DFT results

DFT-LDA run on Zr6Ru2LiZn3 (space group No. 107) finished: calculated band gap = 0.00 eV
DFT (PBEsol) run on PtAu5Cu6 (space group No. 71), (001) slab, 17.7-Å-thick slab finished: work function = 4.98 eV
DFT (r2SCAN) run on AgTl2AsSe4 (space group No. 1), neutral hydrogen at an interstitial site (H_i), supercell size: 32 atoms, reference: pure elements (remark: doubtful: it includes the strain energy of another functional's geometry) finished: formation energy = 1.25 eV
DFT (r2SCAN) run on PtNiGe2 (space group P21/m), (010) surface, 3.6 Å film (remark: doubtful) finished: density of states within about 0.2 eV of the Fermi level = 0.549 states/eV per atom
WC run on TiCrC (space group No. 160), (11-20) slab, 7.4-Å-thick slab finished: density of states within about 0.2 eV of the Fermi level = 0.773 states/eV per atom
PBEsol+DMFT run on MnCoTe2 (space group No. 115), ultrathin sheet, N = 3 layers finished: calculated band gap = 0.00 eV
PBEsol+DMFT run on Co8N (space group No. 225), (111) slab, 16.4-Å-thick slab finished: largest lasting moment of a d shell in the paramagnet = 1.545 μB, largest instantaneous moment of a d shell = 1.865 μB, mass enhancement of the quasiparticles = 2.600
hybrid DFT (HSE06) run on Ru3PtGeSi3, (110) surface slab, roughly 11 Å in thickness, outermost Si sites occupied by Ga finished: calculated band gap = 0.00 eV
SevenNet-0 (machine-learned potential) run on Ti4SiC2Sb (space group No. 187) finished: volume = 14.1 Å³ per atom
WC run on Rh4PtAl5 (space group No. 123), (110) slab, 4.2-Å-thick slab finished: density of states within about 0.2 eV of the Fermi level = 0.518 states/eV per atom
N12 run on Na4GaI5 (space group No. 12), (010) slab, 9.1-Å-thick slab finished: ionization energy = 5.01 eV
BEEF-vdW run on Ca4CuAg3Co2O4S4 (space group No. 21) (remark: doubtful) finished: magnetic moment = 0.19 μB per atom
HISS run on Ga2PAs, (110) film, about 10 Å thick finished: calculated band gap = 1.38 eV
DFT-LDA run on Ag2CdGeSe3Te (space group Cm), (010) surface, 8.4 Å film (remark: doubtful: it includes the strain energy of another functional's geometry) finished: surface energy = 0.48 J/m²
PET-OMat-S (machine-learned potential) run on Mg2AsSb3 (space group Cmc21) finished: volume = 33.2 Å³ per atom
hybrid DFT (HSE06) run on rocksalt NbC (space group No. 225), substitutional sodium impurity at the niobium site (Na_Nb), 1 out of 16 finished: density of states within about 0.4 eV of the Fermi level = 0.303 states/eV per atom
DFT (r2SCAN) run on Hf3GaN (space group Cmcm) finished: density of states within about 0.2 eV of the Fermi level = 0.457 states/eV per atom
DFT (r2SCAN) run on Sc2In3AlN6 (space group No. 157), substitutional arsenic impurity at the nitrogen site (As_N) (next to 3 In and 1 Sc), 1 out of 18 finished: calculated widest gap near the Fermi level = 1.278 eV, calculated gap between filled and empty levels = 1.278 eV
r2SCAN+SOC run on ordered Ta0.5Nb0.5C (space group No. 141), (001) slab, 11.1-Å-thick slab finished: density of states within about 0.2 eV of the Fermi level = 0.339 states/eV per atom
PET-MAD-S 1.6 (machine-learned potential) run on CsLiS (space group No. 11) finished: volume = 35.0 Å³ per atom
r2SCAN+D3(BJ)-ATM run on TiPd3Zn2 (space group No. 123), (101) slab, 11.0-Å-thick slab finished: density of states within about 0.2 eV of the Fermi level = 0.461 states/eV per atom, spin polarisation near the Fermi level = 23.33 %, largest spin moment on one atom = 0.892 μB
DFT (r2SCAN) run on AgAuSn (space group No. 216), neutral tin-on-silver antisite (Sn_Ag), supercell size: 24 atoms, reference: pure elements finished: formation energy = -0.22 eV
rVV10 run on WMo3N2 (space group P-4m2), neutral Mo-on-W antisite, 24-atom cell, from the pure elements (remark: doubtful: it includes the strain energy of another functional's geometry) finished: formation energy = -0.34 eV
hybrid DFT (HSE06) run on SrAgAl6 (space group No. 123), substitutional zinc impurity at the silver site (Zn_Ag), 1 out of 4 finished: density of states within about 0.4 eV of the Fermi level = 0.239 states/eV per atom
DFT (r2SCAN) run on Mg2Si (space group Fm-3m), neutral Si vacancy, 48-atom cell, Si-rich finished: formation energy = 2.91 eV
DFT-LDA run on ordered Cd0.25Zn0.75S (space group No. 115), substitutional arsenic impurity at the sulfur site (As_S) (next to 2 Cd and 2 Zn), 25% As substitution finished: calculated gap between filled and empty levels = 0.000 eV
HISS run on Bi2Sb2Ga2Te9 (space group C2/m), sheet, 1 layer finished: calculated band gap = 0.80 eV
DFT (r2SCAN) run on SrLa2Sn2 (space group No. 127), substitutional antimony impurity at the tin site (Sb_Sn), 1 out of 12 finished: lattice constant a = 9.030 Å, lattice constant c = 4.243 Å, mean distance from the doped site to its 8 nearest neighbours = 3.401 Å, change in volume per atom = 0.001 %
DFT-LDA run on Ta2Mo2SSe6I (space group No. 8), middle impurity pair (remark: doubtful: the average over energy may be far from the value at the Fermi level itself, and can even change the other way) finished: density of states within about 0.4 eV of the Fermi level = 0.376 states/eV per atom
WC run on Ba2ZrSnO6 (space group No. 225) finished: volume = 14.5 Å³ per atom
hybrid DFT (HSE06) run on BaCu2Al3 (space group No. 191), substitutional lithium impurity at the copper site (Li_Cu), 1 out of 12 finished: substitution energy = 0.07 eV
DFT (r2SCAN) run on Zr6GaBi2 (space group P-62m) finished: formation energy = -0.54 eV per atom